Computed values

| formula | symmetry | system | functional | remark | result |
|---|---|---|---|---|---|
| CdAs₂SnS₆ | - | free-standing 2D crystal, on the lattice of CdP2SnS6 | GGA-PBE | - | E_vac − E_VBM 5.55 eV |
| Ag₂Mn₂Ge₂O₇ | Ama2 | - | PBE+U | - | volume 14.9 Å³ per atom |
| ordered Si₀.₆₂₅Ge₀.₃₇₅ | P4̄3m | -0.75% uniaxial strain along [110] | r²SCAN | - | volume 21.0 Å³ per atom |
| cubic dirubidium telluride | - | - | HSE | - | computed smallest direct gap 2.804 eV |
| high quartz (silicon(IV) oxide) | - | +4.5% biaxial strain in the (0001) plane | GGA-PBE | doubtful | directionally averaged hole effective mass (harmonic mean) 2.693 m_e |
| ordered Nb₀.₅Ta₀.₅P | P6̄m2 | -3% uniaxial strain along [1-100], other dimensions held | GGA-PBE | - | computed VBM–CBM gap 0.00 eV |
| aluminum orthoniobate | P2/c | - | GGA-PBE | - | computed smallest direct gap 3.467 eV |
| KO₃Br | R3m | - | PBE+D3 | - | conduction-band effective mass 0.69 m_e |